r2SCAN meta-GGA run on lapieite (CuNiSbS3), (010) slab, 3.7-Å-thick slab finished: surface energy γ = 0.5 J m⁻²
r2SCAN meta-GGA run on TiTa2NbMo4 [R-3m], (11-20) surface, 11.3 Å film finished: surface energy γ = 2.7 J m⁻²
DFT (PBEsol) run on Ag4Cu [R-3m], (10-11) surface, 9.8 Å film finished: surface energy γ = 1.1 J m⁻²
HISS run on monoclinic BaN3Cl [P2_1/m, No. 11], (010) slab, 4.4-Å-thick slab (remark: doubtful: it includes the strain energy of another functional's geometry) finished: surface energy γ = 0.2 J m⁻²
HSE06 hybrid DFT run on tetragonal NiCu4Al5 [P4/mmm, No. 123], (101) slab, 8.7-Å-thick slab (remark: doubtful: it includes the strain energy of another functional's geometry) finished: surface energy γ = 1.4 J m⁻²
DFT (PBEsol) run on tetragonal YbNi2Ge2 [I4/mmm, No. 139], (100) slab, 4.0-Å-thick slab finished: surface energy γ = 1.4 J m⁻²
HSE06 hybrid DFT run on rhombohedral Hf6InN [R-3, No. 148], (11-20) slab, 4.2-Å-thick slab (remark: doubtful: it includes the strain energy of another functional's geometry) finished: surface energy γ = 2.0 J m⁻²
r2SCAN meta-GGA run on tetragonal CoPtCu2 [I4/mmm, No. 139], (100) slab, 7.3-Å-thick slab finished: surface energy γ = 1.8 J m⁻²